First-principles data

| crystal | symmetry | case | functional | remark | ¹⁷⁷Hf isotropic hyperfine parameter a$_{iso}$ [MHz] | dipolar ¹⁷⁷Hf hyperfine coupling constant T (A∥ = a$_{iso}$ + 2T) [MHz] |
|---|---|---|---|---|---|---|
| monoclinic hafnium oxide | P2$_{1}$/c, No. 14 | Lu$_{\mathrm{Hf}}$-Zr$_{\mathrm{Hf}}$ complex, charge +1, spin 1, about C1 symmetry, nucleus: Hf with 7 O at 2.04 to 2.20 Å, 2.11 Å from the atom with the most spin | r2SCAN on HSE06 geometries | the isotropic part lacks core polarization | -9.56 | -0.32 |